With rev-vdW-DF2, we obtain for the reaction CH2C(O)CHC* → CHC(O)CHC* + H* on Mo(110) (remark: this method missed its lab check) an Ea from the adsorbed reactant of 0.81 eV.